DFT results

| formula | symmetry | method | result |
|---|---|---|---|
| ordered BaPd₃Sb₀.₅P₀.₅ | R-3m, rhombohedral | r²SCAN | N(EF) with SOC 0.51 per eV per atom |
| BiZr₂Ca₂Sb | P4mm, tetragonal | r2SCAN+rVV10 | N(EF) with SOC 0.27 per eV per atom |
| Au₂AgMn | Fm-3m, cubic | r²SCAN | N(EF) with SOC 0.31 per eV per atom |
| Y₂SeI₂ | R-3m, rhombohedral | r2SCAN+rVV10 | N(EF) with SOC 0.32 per eV per atom |
| Sc5Ge2Bi2 | Cmce | r²SCAN | N(EF) with SOC 0.67 per eV per atom |
| Tl₂SeF | P4/nmm, tetragonal | r2SCAN+rVV10 | N(EF) with SOC 0.15 per eV per atom |
| Al₆WTi | P4/mmm, tetragonal | r²SCAN | N(EF) with SOC 0.24 per eV per atom; binding energy per atom relative to free atoms (SOC included) 4.53 eV atom⁻¹ |
| NiRh5Ir6 | Immm | r²SCAN | N(EF) with SOC 1.14 per eV per atom; binding energy per atom relative to free atoms (SOC included) 5.77 eV atom⁻¹ |
| Sn₂La₅Si₂ | Cmce, orthorhombic | r²SCAN | N(EF) with SOC 0.34 per eV per atom |
| SnNbHfC | P-3m1, trigonal | r²SCAN | N(EF) with SOC 0.31 per eV per atom |
| InAg₂SiTe₄ | Fmm2, orthorhombic | r2SCAN+rVV10 | N(EF) with SOC 0.19 per eV per atom |
| TaW2 | Cmcm | r²SCAN | N(EF) with SOC 0.40 per eV per atom; binding energy per atom relative to free atoms (SOC included) 7.68 eV atom⁻¹ |